Simulation summary

PBEsol ΔSCF on r2SCAN+rVV10 geometries predicts that a surface Mo atom (bonded to H and 10 Mo, and to C and Si of the adsorbate; 0.1 Å above the adsorbate-free surface's top heavy atom; one of 2 alike) beside reacted SiMe3Cl (split into C3H9Si (on Mo) and Cl (on Mo)) on pristine molybdenum (110) substrate (surface concentration Γ = 0.89 nm⁻²) (remark: its lab check passed, but had no case like this; other products may be lower) has a Mo 3d5/2 core-level binding energy (CLBE, Fermi-level reference, aligned to one measured peak) of 227.81 eV and a Mo 3d5/2 relative binding energy (substrate line set to zero) of -0.09 eV.